Relaxed structures from a DFT study of interstitial O near the interface of orthorhombic Hf0.5Zr0.5O2(100) on amorphous SiO2

They can include metastable forms and reference structures, such as a clean host or a free molecule. Learned potentials proposed many of the starting structures, and made any amorphous part.

A periodic cell (Hf50O349Si74Zr50, charge +1, net moment 1 μB), relaxed in HSE06:
523
Lattice="11.3553 11.343 0 -11.2586 11.343 0 0 0 25.8547" pbc="T T T"
O -1.614 7.972 0.017
O -2.396 17.131 0.046
O -1.572 19.328 0.006
O -0.103 10.23 0.057
O 2.973 17.39 0.11
O 0.009 21.486 0.083
O 2.87 5.981 0.164
O 4.936 7.632 0.239
O -6.324 7.654 0.228
O -4.57 12.388 0.181
O 6.784 12.401 0.171
O 0.34 6.76 0.324
O 7.263 8.794 0.275
O -4.025 8.86 0.269
O 9.359 13.194 0.3
O 0.233 17.779 0.318
O -8.823 10.915 0.391
O 2.449 10.921 0.365
O -2.028 13.156 0.363
O -6.426 15.439 0.423
O 4.974 15.514 0.407
Zr -8.862 13.157 0.937
Zr -2.194 4.113 0.965
Hf 1.085 4.95 0.951
Zr 2.437 13.147 0.972
Hf -7.726 9.303 1.086
Hf 3.552 9.275 1.052
Zr -2.171 15.371 1.086
Zr -0.008 8.568 1.21
Zr 0.063 19.806 1.21
Zr 4.632 5.817 1.299
Zr -4.479 10.691 1.301
Zr 6.831 10.679 1.269
Hf 1.486 16.402 1.256
Zr 4.742 17.217 1.294
Hf -3.069 7.399 1.407
Hf -0.809 11.903 1.437
Hf 10.513 11.885 1.433
Hf -5.391 14.102 1.372
Hf 5.96 14.131 1.362
Hf -3.024 18.685 1.417
O 8.784 10.707 1.748
O -0.278 15.224 1.725
O -2.527 10.727 1.787
O -7.048 12.914 1.791
O 4.279 12.991 1.8
O -4.657 17.484 1.817
O 1.936 19.69 1.846
O -0.404 3.699 1.853
O -4.7 6.211 1.885
O 1.861 8.46 1.897
O 2.006 3.391 2.44
O -5.996 10.054 2.411
O 5.339 10.086 2.419
O 7.722 14.667 2.443
O 0.925 1.058 2.461
O 0.947 12.428 2.458
O -3.607 14.645 2.456
O 2.06 14.699 2.518
O 3.145 16.877 2.54
O -2.415 5.601 2.595
O -1.398 7.92 2.569
O -1.345 19.217 2.556
O 3.202 5.582 2.668
O -7.128 7.851 2.679
O 4.154 7.92 2.663
O -0.285 10.22 2.704
O 6.52 12.367 2.738
O -2.415 16.934 2.656
O -0.218 21.497 2.672
O -4.811 12.345 2.767
O 0.709 6.152 2.937
O 7.502 8.621 2.969
O -3.815 8.676 2.977
O -8.304 10.665 3.023
O 3.015 10.773 3.019
O -5.983 15.377 3.005
O 5.323 15.44 2.992
O 0.771 17.545 2.988
O -1.514 1.59 3.094
O -1.472 13.061 3.057
Zr 0.249 2.831 3.616
Zr 2.425 7.322 3.627
Zr -6.698 11.821 3.623
Zr 4.649 11.851 3.618
Zr 0.276 14.178 3.619
Zr -4.231 5.115 3.67
Zr -2.041 9.677 3.743
Zr 9.262 9.67 3.715
Zr -4.233 16.45 3.68
Zr 2.494 18.701 3.681
Hf 3.416 4.071 4.024
Hf -0.992 6.288 4.024
Hf -5.637 8.578 3.98
Hf 5.651 8.592 3.97
Hf -10.067 10.873 3.986
Hf 1.259 10.876 3.99
Hf -3.328 13.145 4.043
Hf 8.002 13.141 4.022
Hf 3.503 15.396 4.04
Hf -0.974 17.638 4.05
O -0.956 4.233 4.522
O -5.463 6.529 4.489
O 5.831 6.537 4.462
O 1.269 8.801 4.509
O -3.179 11.11 4.539
O 8.105 11.081 4.515
O -7.75 13.321 4.461
O 3.595 13.347 4.49
O -0.898 15.586 4.513
O 1.319 20.137 4.502
O 0.511 1.274 5.03
O -6.228 10.335 5.032
O 5.066 10.346 5.031
O 0.561 12.636 5.016
O 2.758 5.813 5.125
O -1.722 8.084 5.064
O -3.959 14.897 5.066
O 7.351 14.897 5.058
O 2.842 17.146 5.074
O -1.682 19.426 5.055
O 1.684 3.542 5.232
O -2.823 5.818 5.228
O 1.741 14.89 5.248
O -7.354 8.076 5.274
O 3.959 8.077 5.266
O -0.577 10.377 5.281
O 6.264 12.628 5.346
O -2.775 17.154 5.254
O -0.532 21.71 5.262
O -5.047 12.631 5.358
O 0.201 6.534 5.713
O -4.319 8.825 5.667
O 6.971 8.819 5.665
O -8.813 11.092 5.692
O 2.484 11.101 5.709
O -2.068 13.373 5.739
O 9.228 13.364 5.745
O -6.564 15.608 5.704
O 4.749 15.603 5.72
O 0.258 17.881 5.718
Zr -2.195 4.075 6.306
Zr 4.571 6.344 6.293
Zr 0.084 8.629 6.28
Zr -4.445 10.885 6.303
Zr 6.86 10.879 6.293
Zr -8.95 13.138 6.288
Zr 2.363 13.144 6.299
Zr -2.153 15.417 6.322
Zr 4.639 17.683 6.299
Zr 0.123 19.972 6.287
Hf -3.173 7.426 6.603
Hf -7.653 9.687 6.624
Hf 3.653 9.684 6.617
Hf -0.892 11.976 6.621
Hf 10.416 11.973 6.614
Hf -3.142 18.768 6.606
Hf 1.367 5.133 6.661
Hf -5.407 14.223 6.675
Hf 5.915 14.215 6.676
Hf 1.413 16.474 6.662
O -4.874 6.251 7.117
O 1.929 8.576 7.132
O -4.834 17.586 7.108
O 1.971 19.923 7.131
O -0.36 3.991 7.169
O 8.681 10.843 7.173
O -2.625 10.854 7.185
O -7.126 13.096 7.189
O 4.184 13.103 7.2
O -0.312 15.345 7.173
O 0.829 1.132 7.59
O -1.406 7.963 7.644
O 0.876 12.486 7.593
O -1.363 19.302 7.638
O 3.149 5.667 7.69
O -5.898 10.243 7.655
O 5.409 10.245 7.656
O -3.632 14.783 7.718
O 7.678 14.784 7.72
O 3.189 17.019 7.671
O -2.531 5.697 7.844
O -0.27 10.227 7.832
O -0.226 21.564 7.825
O 1.988 3.4 7.935
O -7.035 7.991 7.871
O 4.273 7.99 7.864
O -2.488 17.039 7.857
O -4.739 12.513 7.992
O 6.568 12.513 7.992
O 2.035 14.75 7.95
O 0.763 6.283 8.334
O -3.781 8.586 8.317
O 7.523 8.585 8.317
O 0.81 17.624 8.339
O -1.532 1.769 8.411
O -8.235 10.835 8.364
O 3.071 10.839 8.364
O -1.483 13.125 8.411
O -6.012 15.315 8.416
O 5.295 15.322 8.418
Zr -4.362 5.229 8.923
Zr 2.505 7.442 8.881
Zr -2.079 9.746 8.895
Zr 9.223 9.748 8.891
Zr -4.317 16.569 8.922
Zr 2.552 18.783 8.886
Zr 0.179 2.892 8.951
Zr -6.51 11.99 8.97
Zr 4.793 11.991 8.973
Zr 0.23 14.238 8.961
Hf -1.09 6.427 9.183
Hf -10.083 10.829 9.15
Hf 1.226 10.837 9.154
Hf -1.042 17.769 9.188
Hf -5.596 8.715 9.295
Hf 5.707 8.719 9.291
Hf 3.425 4.043 9.353
Hf -3.321 13.277 9.361
Hf 7.986 13.281 9.36
Hf 3.48 15.384 9.365
O 1.225 8.786 9.649
O -5.596 6.624 9.685
O 5.717 6.627 9.679
O 1.266 20.121 9.653
O -0.987 4.368 9.82
O -0.93 15.712 9.834
O -2.994 11.293 9.971
O 8.313 11.293 9.97
O -7.714 13.322 9.995
O 3.591 13.325 10
O 0.645 1.226 10.097
O 0.685 12.574 10.11
O 2.74 5.838 10.249
O -1.694 8.169 10.23
O -6.128 10.481 10.244
O -1.65 19.512 10.226
O 5.162 10.479 10.254
O 2.789 17.181 10.251
O -2.884 5.988 10.402
O -0.582 10.392 10.366
O -3.945 15.061 10.409
O 7.357 15.064 10.412
O -2.835 17.326 10.405
O -0.537 21.733 10.361
O -7.407 8.215 10.549
O 3.901 8.21 10.531
O 1.614 3.555 10.617
O -5.053 12.809 10.638
O 6.252 12.81 10.642
O 1.664 14.897 10.64
O -4.268 8.979 10.933
O 7.033 8.983 10.93
O 0.021 6.571 11.003
O -6.583 15.666 11.038
O 0.064 17.914 11.014
O -2.136 2.232 11.135
O -9.035 10.858 11.114
O 2.281 10.87 11.115
O -2.085 13.572 11.139
O 4.719 15.668 11.053
Zr 4.463 6.418 11.439
Zr 0.139 8.68 11.443
Zr -2.261 4.298 11.496
Zr -9.079 12.904 11.512
Zr 2.225 12.912 11.527
Zr -2.21 15.637 11.502
Zr 4.507 17.768 11.452
Zr 0.177 20.025 11.45
Zr -4.56 10.978 11.69
Zr 6.736 10.985 11.695
Hf -1.259 11.773 11.671
Hf 10.034 11.771 11.663
Hf 1.242 5.282 11.847
Hf -3.062 7.581 11.838
Hf -3.023 18.92 11.829
Hf 1.279 16.623 11.866
O 6.388 6.405 12.145
Hf -5.349 14.404 12.112
Hf 5.955 14.411 12.127
O -4.919 6.418 12.15
O 1.833 8.259 12.272
Hf -7.96 9.525 12.333
Hf 3.367 9.519 12.299
O 1.865 19.609 12.292
O -0.434 4.015 12.498
O -0.395 15.351 12.533
O 0.273 1.504 12.592
O -2.842 11.145 12.59
O 8.452 11.157 12.592
O 0.325 12.851 12.617
O 3.018 5.832 12.824
O 3.048 17.197 12.832
O -1.403 8.21 12.88
O -0.323 10.35 12.937
O -1.372 19.554 12.876
O -0.305 21.696 12.938
O -2.522 5.832 12.989
O -7.791 12.341 12.959
O 3.514 12.373 12.978
O -2.48 17.174 12.987
O -6.137 10.412 13.085
O 5.164 10.428 13.088
O -5.176 12.629 13.139
O -6.687 7.772 13.182
O 4.622 7.773 13.157
O 6.124 12.639 13.151
O -3.805 15.182 13.224
O 7.505 15.188 13.228
O 1.895 3.295 13.253
O 1.939 14.649 13.292
Si 0.283 2.892 13.396
Si 0.329 14.233 13.436
O -4.01 8.325 13.52
O 7.287 8.32 13.513
Si -5.193 7.278 13.566
Si 6.109 7.271 13.557
O -6.731 14.774 13.559
O 4.58 14.799 13.58
O 0.813 5.872 13.761
Si -6.47 11.867 13.783
Si 4.83 11.88 13.798
O 0.848 17.22 13.777
Si -0.946 9.301 14.017
Si -0.943 20.652 14.019
Si -3.489 5.19 14.147
Si -3.449 16.529 14.141
O -8.614 9.887 14.189
O 2.724 9.88 14.156
Si 2.287 6.14 14.314
Si 2.32 17.508 14.329
Si 3.162 3.522 14.373
Si 3.216 14.891 14.398
O -4.812 6.062 14.607
O -4.775 17.399 14.601
O -0.274 2.712 14.847
O 0.334 8.741 14.807
O 0.333 20.102 14.822
O -0.222 14.03 14.89
O -2.062 9.626 15.136
O 9.172 9.625 15.116
O 2.895 4.9 15.162
O 2.555 7.459 15.179
Si 1.902 8.947 15.166
O 2.949 16.276 15.174
O 2.556 18.825 15.207
Si 1.897 20.312 15.2
O -6.512 12.021 15.406
O 4.793 12.039 15.423
O -2.618 5.017 15.49
O -8.408 13.702 15.456
O 2.922 13.744 15.503
O -2.576 16.358 15.482
O 0.324 0.322 15.957
O 0.433 11.676 16.028
Si -0.25 1.806 16.182
Si -0.201 13.137 16.238
Si -7.178 13.178 16.359
Si 4.156 13.204 16.392
O -1.782 18.732 16.447
O -1.756 7.372 16.451
O -6.221 14.495 16.517
Si -2.03 8.964 16.63
O -1.753 12.932 16.638
O 9.554 12.989 16.587
O 5.136 14.501 16.555
Si -2.091 20.32 16.618
Si -1.89 5.789 16.727
O 1.833 9.572 16.674
Si -1.881 17.148 16.727
O 1.788 20.942 16.71
O -0.496 5.032 17.042
O -0.486 16.398 17.069
Si 0.539 21.883 17.142
Si 0.61 10.509 17.162
O 0.561 2.669 17.28
O -3.791 14.425 17.319
O -3.444 9.178 17.43
O 7.745 9.178 17.422
O -0.787 9.689 17.395
O 0.566 14.023 17.351
O 7.548 14.416 17.41
O -0.858 21.064 17.377
Si -5.254 14.934 17.735
Si 6.086 14.944 17.787
O -7.618 12.753 17.863
O 3.718 12.785 17.901
Si -2.586 13.538 17.879
Si 8.782 13.528 17.893
Si -0.197 3.836 18.107
O -2.667 5.582 18.112
Si -0.213 15.204 18.143
O -5.209 16.512 18.12
O 6.149 16.529 18.144
O -2.676 16.947 18.099
O 0.965 11.298 18.531
O -10.578 11.425 18.486
O -1.527 3.114 18.719
O -3.214 12.328 18.731
O 8.243 12.258 18.709
O -1.564 14.486 18.713
Si -4.128 8.942 18.901
Si 7.027 8.94 18.889
Si -3.964 5.828 19.005
O -5.748 14.117 19.035
Si -3.98 17.174 18.983
O 5.574 14.144 19.091
O -5.73 9.137 19.176
O 5.416 9.093 19.195
O 0.699 4.368 19.311
O -3.949 7.399 19.298
O 7.241 7.4 19.274
Si -7.05 13.213 19.33
Si 4.275 13.233 19.377
O 0.653 15.736 19.372
O 1.468 18.262 19.625
O 1.251 6.943 19.707
O -3.377 9.954 19.914
O 7.742 9.966 19.911
O 0.709 20.71 19.883
Si 0.353 10.993 19.995
Si -2.765 11.441 20
O -1.181 11.392 20.04
Si 8.511 11.375 20.024
Si 0.356 22.266 19.965
O -6.595 11.904 20.131
O 0.503 9.411 20.162
O 10.061 11.1 20.239
O 4.729 11.916 20.169
O -8.109 8.796 20.302
O -3.872 5.066 20.419
Si 1.173 5.465 20.363
O 3.046 8.759 20.439
O -8.012 14.022 20.371
O 3.323 14.034 20.435
O -3.85 16.423 20.398
Si 1.202 16.85 20.369
Si 1.725 19.628 20.451
Si 1.514 8.265 20.609
Si 4.653 8.824 20.623
Si -6.522 8.858 20.579
O 2.649 5.134 20.899
O 2.616 16.437 20.993
O -10.241 11.696 21.145
O 1.072 11.824 21.161
O -6.05 7.504 21.337
O -3.243 12.191 21.324
O 8.027 12.24 21.273
O -6.196 15.651 21.267
O 5.089 15.741 21.281
Si 3.531 3.906 21.424
O 5.161 7.472 21.364
Si 3.579 15.27 21.488
O 0.193 17.101 21.615
O 0.2 5.514 21.663
O -6.179 9.988 21.69
O 5.025 9.962 21.718
Si -6.568 11.544 21.711
Si 4.721 11.536 21.745
Si -4.686 15.954 21.691
Si 6.615 15.976 21.706
O 1.272 19.437 22
O 1.055 7.937 22.13
O -3.986 14.616 22.242
O 7.252 14.612 22.267
O -7.987 11.754 22.397
O 3.315 11.823 22.432
Si -4.007 13.023 22.437
Si 7.286 13.017 22.439
O -5.52 12.469 22.517
Si -9.567 11.932 22.577
Si 1.739 12.036 22.599
O 5.803 12.402 22.572
O -4.777 5.804 22.829
Si 0.449 6.605 22.84
O -4.764 17.119 22.819
Si 0.559 18.193 22.762
Si 5.455 7.02 22.89
Si -5.794 7.066 22.875
O 3.268 3.662 23.01
O 3.367 15.05 23.089
O 1.348 2.057 23.167
O 1.407 13.497 23.219
O 4.176 18.08 23.626
O -0.757 18.525 23.645
O -0.911 6.738 23.694
O 4.092 6.666 23.668
O -10.051 10.85 23.694
O 1.223 10.93 23.681
O 6.175 8.198 23.764
O -5.094 8.25 23.755
O -3.205 12.757 23.821
O 8.142 12.757 23.794
O 1.674 17.697 23.807
O 1.611 6.2 23.871
Si 2.447 2.817 24.122
Si 2.496 14.249 24.2
O -0.761 16.229 24.308
Si 2.913 18.342 24.624
Si 2.826 6.923 24.673
O -1.137 15.162 24.918
O -7.978 13.075 24.965
O 3.315 13.129 25.015
Si -1.085 17.879 25.125
O 2.664 8.451 25.178
O 2.736 19.847 25.175
Si -1.118 6.426 25.284
Si 5.886 8.647 25.269
Si -5.397 8.692 25.258
Si -10.137 11.016 25.281
Si 1.13 11.082 25.266
Si -3.373 13.239 25.321
Si 7.986 13.234 25.3
O 1.814 3.544 25.487
O -0.636 4.782 25.544
O 1.871 14.972 25.583
O -6.088 10.1 25.66
O 5.23 10.079 25.651
O -3.866 14.727 25.715
O 7.5 14.733 25.669
O 0.578 1.133 25.79
O -2.664 5.889 25.844
O 0.611 12.539 25.8
